ZnIn2NF5 (Pmn21) by r2SCAN+rVV10 (remark: or more) => hole mass in the heaviest direction 50 mₑ
TlSn2Br5 (I4/mcm) by r2SCAN+rVV10 => hole mass in the heaviest direction 1.67 mₑ, density-of-states mass of the holes 5.44 mₑ, holes' distance to the next band at their edge 0.17 eV, holes' least distance to the next band, among the states near their edge 0.03 eV, distance from the holes' edge to the other spin's 0.00 eV
SnScS3 (R-3, no. 148) by r2SCAN+rVV10 => hole mass in the heaviest direction 2.01 mₑ, holes' distance to the next band at their edge 1.16 eV, holes' least distance to the next band, among the states near their edge 0.75 eV, distance from the holes' edge to the other spin's 0.00 eV
Pt3Ba4Si16P4 (P-43n, no. 218) by r2SCAN+rVV10 => hole mass in the heaviest direction 0.91 mₑ, holes' distance to the next band at their edge 0.04 eV, holes' least distance to the next band, among the states near their edge 0.00 eV, distance from the holes' edge to the other spin's 0.00 eV
Si (silicon) (Imma, no. 74) by r²SCAN => hole mass in the heaviest direction 0.49 mₑ, holes' distance to the next band at their edge 0.13 eV, holes' least distance to the next band, among the states near their edge 0.06 eV, distance from the holes' edge to the other spin's 0.00 eV [observed: Si (phase not stated): hole mass = 0.16 m_e (lowest hole mass)]
AlAgTlF7 (Imma, no. 74) by r2SCAN+rVV10 (remark: or more) => hole mass in the heaviest direction 50 mₑ
ScInSe2 (R-3m) by r2SCAN+rVV10 => hole mass in the heaviest direction 0.42 mₑ, holes' distance to the next band at their edge 1.61 eV, holes' least distance to the next band, among the states near their edge 1.51 eV, distance from the holes' edge to the other spin's 0.00 eV
K2SnSi3O9·H2O (P212121, no. 19) by r²SCAN (remark: or more) => hole mass in the heaviest direction 50 mₑ